First-principles data

r²SCAN run on HfPdGa (space group P-62m) finished: Ga NQCC (absolute value) = 13.3 MHz, highest Ga NQR frequency = 7.51 MHz
r²SCAN run on Sc2MnPd (space group P4/mmm, #123) finished: Mn NQCC (absolute value) = 19.1 MHz, highest Mn NQR frequency = 5.73 MHz, principal EFG component V_zz at the Pd site = -6.66 ×10²¹ V/m², (V_xx − V_yy)/V_zz at the Pd site = 0.00, Pd NQCC (absolute value) = 106 MHz, highest Pd NQR frequency = 31.9 MHz
r²SCAN run on Hf2IrIn (space group P4/mmm, #123) finished: In NQCC (absolute value) = 236 MHz, highest In NQR frequency = 39.4 MHz
r²SCAN run on NaMg3(HAsO4)2(AsO4) (space group C2/c, #15) finished: H NQCC (absolute value) = 0.086 MHz, highest H NQR frequency = 0.073 MHz
r2SCAN+rVV10 run on Li2HgGa2Cl6 (space group P-1, #2) finished: Ga NQCC (absolute value) = 43.9 MHz, highest Ga NQR frequency = 22.6 MHz
r²SCAN run on HfPtAl (space group P-62c, #190) finished: Al NQCC (absolute value) = 3.76 MHz, highest Al NQR frequency = 1.09 MHz
r²SCAN run on Ti6CrGa2 (space group P-62m, #189) finished: Ga NQCC (absolute value) = 41.4 MHz, highest Ga NQR frequency = 20.7 MHz
r²SCAN run on ScHf2InC (space group P4/mmm) finished: Hf NQCC (absolute value) = 5001 MHz, highest Hf NQR frequency = 1068 MHz, principal EFG component V_zz at the In site = 0.19 ×10²¹ V/m², (V_xx − V_yy)/V_zz at the In site = 0.00, In NQCC (absolute value) = 3.56 MHz, highest In NQR frequency = 0.594 MHz
r²SCAN run on Rb2CaF4 (space group I4/mmm, #139) finished: Ca NQCC (absolute value) = 0.037 MHz, highest Ca NQR frequency = 0.008 MHz
r²SCAN run on ScHfN (space group P3m1, #156) finished: Hf NQCC (absolute value) = 772 MHz, highest Hf NQR frequency = 165 MHz, principal EFG component V_zz at the N site = -0.13 ×10²¹ V/m², (V_xx − V_yy)/V_zz at the N site = 0.00, N NQCC (absolute value) = 0.065 MHz, highest N NQR frequency = 0.049 MHz
r²SCAN run on HfCuGa5 (space group P4/mmm, #123) finished: Cu NQCC (absolute value) = 7.29 MHz, highest Cu NQR frequency = 3.65 MHz
r²SCAN run on ZrCoP (space group P6_3/mmc, #194) finished: Co NQCC (absolute value) = 26.6 MHz, highest Co NQR frequency = 5.71 MHz, principal EFG component V_zz at the P site = 3.20 ×10²¹ V/m², (V_xx − V_yy)/V_zz at the P site = 0.00